- Pb4MnSe2Te3 in I4mm, biaxially strained by -1.2% in the (001) plane: HSE (remark: not the ground state) length of lattice vector a 4.398 Å, c lattice constant 31.38 Å, ρ 7.794 g cm⁻³, average nearest-neighbor distance 2.980 Å, minimum first-shell distance around Mn 2.657 Å, maximum distance from Mn to its first-shell neighbors 3.119 Å
- Sn2BiScSe2S3 in Cm, biaxially strained by +1.2% in the (001) plane: HSE length of lattice vector a 13.09 Å, b-axis length 5.790 Å, c lattice constant 9.333 Å, ρ 4.989 g cm⁻³, average nearest-neighbor distance 2.614 Å, minimum first-shell distance around Sc 2.517 Å
- InGaZnO4 in R3m, biaxially strained by +3% in the (11-20) plane: r²SCAN length of lattice vector a 3.372 Å, c lattice constant 26.58 Å, ρ 6.159 g cm⁻³, average nearest-neighbor distance 2.009 Å, minimum first-shell distance around In 2.196 Å, maximum distance from In to its first-shell neighbors 2.250 Å [experiment: InGaZnO4 (R-3m): density 6.1 g/cm³ (single crystal, epitaxial film, X-ray reflectivity)]
- Cd6LaSc in P4/mmm, biaxially strained by -0.8% in the (001) plane: r²SCAN length of lattice vector a 4.983 Å, c lattice constant 7.370 Å, ρ 7.787 g cm⁻³, average nearest-neighbor distance 3.054 Å, minimum first-shell distance around La 3.196 Å, maximum distance from La to its first-shell neighbors 3.685 Å
- HfTi2PdNi3P4 in Pm, at 8 GPa: r²SCAN length of lattice vector a 6.052 Å, b-axis length 3.572 Å, c lattice constant 6.901 Å, ρ 7.577 g cm⁻³, average nearest-neighbor distance 2.307 Å, minimum first-shell distance around Ni 2.196 Å
- NOClF4 in I4cm, at 1 GPa: HSE06+D3 length of lattice vector a 6.028 Å, c lattice constant 10.54 Å, ρ 2.452 g cm⁻³, average nearest-neighbor distance 1.576 Å
- SnSi6C3Ge4 in Cm: GGA-PBEsol length of lattice vector a 10.95 Å, b-axis length 3.164 Å, c lattice constant 13.05 Å, ρ 4.528 g cm⁻³, average nearest-neighbor distance 2.137 Å, conventional unit cell angle β 95.41 °
- YFe2GeP in I4mm, -2.4% uniaxial deformation along [110]: r²SCAN length of lattice vector a 3.861 Å, c lattice constant 9.740 Å, ρ 6.960 g cm⁻³, average nearest-neighbor distance 2.361 Å, minimum first-shell distance around Y 2.986 Å, maximum distance from Y to its first-shell neighbors 3.861 Å
- Cu2MgCl4 in Aem2, at 2 GPa: GGA-PBEsol length of lattice vector a 7.222 Å, b-axis length 7.548 Å, c lattice constant 10.31 Å, ρ 3.465 g cm⁻³, average nearest-neighbor distance 2.264 Å, minimum first-shell distance around Mg 2.317 Å
- CoPt4Ni3 in I4/mmm: GGA-PBEsol length of lattice vector a 3.784 Å, c lattice constant 14.38 Å, ρ 16.38 g cm⁻³, average nearest-neighbor distance 2.604 Å
- ScInS2 in R3m, at 1 GPa: HSE length of lattice vector a 3.707 Å, c lattice constant 22.50 Å, ρ 4.166 g cm⁻³, average nearest-neighbor distance 2.712 Å, minimum first-shell distance around In 3.111 Å, maximum distance from In to its first-shell neighbors 3.185 Å
- TiCo7 in P-6m2, biaxially strained by -0.75% in the (0001) plane: GGA-PBEsol (remark: doubtful) length of lattice vector a 4.939 Å, c lattice constant 4.035 Å, ρ 8.969 g cm⁻³, average nearest-neighbor distance 2.432 Å, minimum first-shell distance around Co 2.386 Å, maximum distance from Co to its first-shell neighbors 2.553 Å
- FeNi2Ga in P4/mmm, at 7.5 GPa: GGA-PBEsol length of lattice vector a 3.526 Å, c lattice constant 3.505 Å, ρ 9.255 g cm⁻³, average nearest-neighbor distance 2.486 Å, minimum first-shell distance around Ga 2.486 Å, maximum distance from Ga to its first-shell neighbors 2.494 Å
- SrGa2 in P6/mmm: GGA-PBEsol length of lattice vector a 4.290 Å, c lattice constant 4.705 Å, ρ 5.029 g cm⁻³, average nearest-neighbor distance 2.790 Å [experiment: a = 4.344, c = 4.732 Å (AlB2 type)]
- SiSe2 in P2_1/c: r2SCAN+D3(BJ) length of lattice vector a 6.307 Å, b-axis length 16.98 Å, c lattice constant 6.172 Å, ρ 3.804 g cm⁻³, average nearest-neighbor distance 2.280 Å, conventional unit cell angle β 100.6 ° [experiment: SiSe2 (phase not stated): density 3.665 g/cm³]
- LiAgC2 in P-6m2: HSE length of lattice vector a 3.829 Å, c lattice constant 5.331 Å, ρ 3.405 g cm⁻³, average nearest-neighbor distance 1.704 Å, minimum first-shell distance around Ag 2.047 Å, maximum distance from Ag to its first-shell neighbors 2.047 Å